DFT results

With r2SCAN+rVV10, we obtain for the neutral point defect V(O) (site 1 of 3) in a sheet of arsenic trioxide (As2O3) (in the oxygen-rich limit, using a cell of 20 atoms) (remark: doubtful: it includes the strain energy of another functional's geometry) a ΔE_f of 3.16 eV. Calculations on a (10-10)-oriented Ca2Au6Sb surface in P-3m1, no. 164 (5.5 Å slab) with r2SCAN meta-GGA yield an average distance from each atom to its closest neighbor of 2.770 angstrom, a slab thickness d between the centres of the outermost atoms of 3.564 angstrom and a closest atom–atom distance of 2.680 angstrom. With DFT (PBEsol), we obtain for Ag2ZnAsSe4 in I-4 an E_f of -0.14 eV per atom. Calculations on Nb5Ge in Cmmm, no. 65 with r2SCAN meta-GGA yield an electronic density of states near the Fermi level (within about 0.4 eV) of 0.803 states/eV per atom. Calculations on a (010)-oriented La5IrGa2 surface in Pbam, no. 55 (6.0 Å slab) with r2SCAN meta-GGA yield a γ_surf of 0.82 J m-2. With r2SCAN+rVV10, we obtain for Rb2CdCl2Br2 in I4/mmm, no. 139 a calculated largest energy gap near the Fermi level of 3.468 eV and a calculated HOMO-LUMO gap of 3.468 eV. With SG4, we obtain for Se substituting for P in Ni8In2P in P4/mmm (1 in 4) an electronic density of states near the Fermi level (within about 0.4 eV) of 0.835 states/eV per atom. With mBEEF, we obtain for the neutral point defect Sb(i) in La2ZrRh4Sb3 in P-4m2, no. 115 (periodic cell with 30 atoms) an electronic density of states near the Fermi level (within about 0.4 eV) of 0.628 states/eV per atom. Calculations on the point defect As(Se) in Sn3SeTe2 in P-3m1, no. 164 (on 1 of 4 sublattice sites) with HSE06 hybrid DFT yield a calculated HOMO-LUMO gap of 0.000 eV. With r2SCAN+D3(BJ)-ATM, we obtain for a neutral Au vacancy (next to 3 Al, 3 Au and 3 Ga) in Au3GaAl2 in P21/m (24-atom cell) an electronic density of states near the Fermi level (within about 0.4 eV) of 0.273 states/eV per atom. With DFT (PBEsol), we obtain for Ba4Au3 in P-1, no. 2 (remark: doubtful: it relaxed to a cell whose proportions differ from the given one's by over 8%) an E_f of -0.56 eV per atom. With DFT-LDA, we obtain for the point defect Hg(Tl) in RbTlI2 in R3m, no. 160 (on 1 of 7 sublattice sites) (remark: doubtful: it includes the strain energy of another functional's geometry) a substitution energy E_sub of 1.73 eV. With SG4, we obtain for Y2Sc2Sb3Te in Cmmm (remark: doubtful: it includes the strain energy of another functional's geometry) a Sc4Sb3Te–Y4Sb3Te mixing energy (Cmmm endmembers as reference) of 35.02 meV per atom. Calculations on a (001)-oriented Y2OS2 surface in P2_1/c, no. 14 (13.4 Å slab) with r2SCAN+rVV10 yield an E_vac − E_CBM of 3.42 eV. With HSE06 hybrid DFT, we obtain for the point defect Hf(La) in La2Cu2O5 in P4_2/m, no. 84 (on 1 of 8 sublattice sites) (remark: doubtful: the cells may differ in a second way, such as a distortion that only some of them made, so their differences needn't come from the stated change) an electronic density of states near the Fermi level (within about 0.4 eV) of 0.176 states/eV per atom. With DFT (PBEsol), we obtain for Sn substituting for Ga in Hf3Co3Ga in Cmcm (1 in 6) a substitution energy E_sub of 0.70 eV. With DFT (PBEsol), we obtain for the point defect Cl(P) in Pa3P4 in I-43d, no. 220 (on 1 of 16 sublattice sites) an electronic density of states near the Fermi level (within about 0.4 eV) of 1.334 states/eV per atom. With r2SCAN meta-GGA, we obtain for potassium tetrafluorozincate (K2ZnF4) in I4/mmm, no. 139 a calculated largest energy gap near the Fermi level of 5.107 eV and a calculated HOMO-LUMO gap of 5.107 eV. Calculations on the neutral point defect V(Al) (next to 12 Al) in TiAl6 in C2/m, no. 12 (periodic cell with 56 atoms) with r2SCAN meta-GGA yield a mean radial displacement of the defect's first coordination shell (positive outward) of -0.014 angstrom and a maximum host-atom displacement Δr_max of 0.070 angstrom. With r2SCAN meta-GGA, we obtain for Na substituting for Ca (next to 12 Al and 4 Ca) in Ca3YAl8 in P3m1 (1 in 9) a lattice parameter a of 5.637 angstrom, a c-axis length of 9.080 angstrom, an avg. dopant–NN distance (16 neighbors) of 3.330 angstrom and a ΔV/V (per-atom volumes) of -0.269 %. With DFT (PBEsol), we obtain for the neutral point defect V(Zn) (next to 6 Al and 3 Mg) in MgZnAl in P31m, no. 157 (27-atom cell, chemical potentials of the pure elements) a ΔE_f of 0.95 eV. Calculations on the point defect Te(Al) (site 3 of 3) in aluminum tetraoxycarbide (Al4CO4) in Cmc2_1, no. 36 (on 1 of 24 sublattice sites) with DFT (PBEsol) yield a M_tot per cell of 1 μB and a largest local spin magnetic moment μ_spin of 0.168 μB. Calculations on Cs2PtCl2Br2 in Pmm2, no. 25 with DFT (PBEsol) (remark: doubtful) yield a m_e* of 0.96 m_0. With DFT-LDA, we obtain for a (101)-oriented Y3ScAg2 surface in P4/mmm, no. 123 (13.6 Å slab) (remark: doubtful: it includes the strain energy of another functional's geometry) a γ_surf of 1.48 J m-2. With DFT (PBEsol), we obtain for Sn2SiSeS3 in Cm, no. 8 (remark: doubtful: the cell and its end members may not have kept one structure) a Sn2SiSe4–Sn2SiS4 mixing energy (Cm endmembers as reference) of -9.121 meV per atom. Calculations on Al substituting for Ga in Sr2RuGa in R3m (14.3% Al) with OFR2 yield an electronic density of states near the Fermi level (within about 0.4 eV) of 0.689 states/eV per atom. Calculations on the (10-11) surface of Sc4Ir2Si in R-3m (15.4 Å film) with HSE06 hybrid DFT yield a work function φ of 2.95 eV. Calculations on the (10-10) surface of Mn2Rh3Sb in P-3m1 (7.5 Å film) with DFT (PBEsol) yield a work function φ of 4.25 eV. With r2SCAN meta-GGA, we obtain for the point defect Te(Bi) (site 1 of 2) in KNaMg2Bi2 in P4mm, no. 99 (on 1 of 8 sublattice sites) a substitution energy E_sub of -0.18 eV. Calculations on a neutral V-on-Te antisite in Cu3VSe2Te2 in Cmm2 (32-atom cell) with r2SCAN meta-GGA yield a mean radial displacement of the defect's first coordination shell (positive outward) of 0.004 angstrom and a maximum host-atom displacement Δr_max of 0.117 angstrom. With r2SCAN meta-GGA, we obtain for Co8Au in I4/mmm, no. 139 an E_f of 0.06 eV per atom. Calculations on BaCF in C2/m, no. 12 with GW (G0W0@r2SCAN) yield a calculated largest energy gap near the Fermi level of 5.553 eV and a calculated HOMO-LUMO gap of 5.553 eV.